r2SCANh run on MgUHf22O24N16 (Pm) finished: theoretical density = 8.93 g/cm^3, signed distance to the hull of all other phases (positive above) = 51 meV atom⁻¹